Q: What does GGA-PBEsol give for Ba2FeO5 in I4mm (spins up-up-down)?
A: The spin polarization around the Fermi energy is 20.57 %, the highest spin moment of any atom is 1.548 μB and the energy difference E − E(ferromagnetic start) is -0.176 meV per Fe atom.

Q: What does r²SCAN give for Pt$_5$Ni$_2$ in I4/mmm, tetragonal?
A: The magnetization M is 0.45 μ_B/atom.

Q: What does r²SCAN give for SrHfP$_2$O$_8$ in P$\bar{3}$, trigonal?
A: The threshold energy for strong absorption (10 per micrometer) is 6.043 eV, the reflectance R at λ = 589 nm is 7.090 %, the n(589 nm) is 1.726, the imaginary part of the refractive index at 589 nm is 0.000, the n(193 nm) is 2.152 and the imaginary part of the refractive index at 193 nm is 0.475.

Q: What does r²SCAN give for Cs2LaRuO6 in No. 225?
A: The atomic volume is 16.3 Å3/atom.

Q: What does r²SCAN give for antimony telluride (Sb$_2$Te$_3$) in R$\bar{3}$c, rhombohedral (+1% uniaxial strain along [1-100])?
A: The theoretical VBM–CBM gap is 0.00 eV.
Experiment gives unstrained Sb2Te3 (tetradymite, R-3m) a band gap of 0.3 eV (298 K).

Task: estimate the MS2 result for MnAgGa2 in P4/mmm.
Answer: magnetization M 0.57 μ_B/atom

Task: estimate the WC result for MgHg$_2$ZnTe$_4$ in R3m, rhombohedral.
Answer: atomic volume 32.2 Å3/atom

Task: estimate the LDA result for Ca$_4$S$_3$ in R$\bar{3}$m, rhombohedral (remark: doubtful: it includes the strain energy of another functional's geometry).
Answer: enthalpy of formation -1.96 eV/atom

Q: What does vdW-DF-cx give for C8H12N4 in P-1 (at 0.5 GPa)?
A: The theoretical min. direct gap is 3.021 eV.

Task: estimate the r2SCAN+rVV10 result for TaVZr$_2$Se$_8$ in P$\bar{1}$, triclinic.
Answer: atomic volume 23.9 Å3/atom

Task: estimate the LDA result for Cs2MnF4 in Fmmm.
Answer: highest spin moment of any atom 4.801 μB

Q: What does HSEsol give for C$_3$H$_6$N$_8$ in P$\bar{1}$, triclinic (at 0.5 GPa)?
A: The theoretical min. direct gap is 5.218 eV.